[r²SCAN-D4//ωB97X-D3(BJ)] gas-phase dissociative ionization e⁻ + IrMeF3 → IrMeF2⁺ + F + 2 e⁻ (remark: not checked against measurements; a ground state's spin is unsure): thermodynamic threshold energy at 0 K = 12.79 eV
[B2GP-PLYP-D3(BJ)//ωB97X-D3(BJ)] gas-phase dissociative electron attachment e⁻ + Ni(MeCp)(OH) → Ni(MeCp)⁻ + OH (remark: not checked against measurements; a ground state's spin is unsure): thermodynamic threshold energy at 0 K = 2.87 eV
[r²SCAN-D4//ωB97X-D3(BJ)] gas-phase dissociative ionization e⁻ + Ir(Me-amd)(C2H4) → Ir(Me-amd)⁺ + C2H4 + 2 e⁻, Me-amd: N,N'-dimethylacetamidinato (remark: not checked against measurements): thermodynamic threshold energy at 0 K = 8.66 eV
[ωB97M-V//ωB97X-D3(BJ)] gas-phase dissociative ionization e⁻ + tBuBr → tBu⁺ + Br + 2 e⁻, parent molecule: tert-butyl bromide: thermodynamic threshold energy at 0 K = 9.51 eV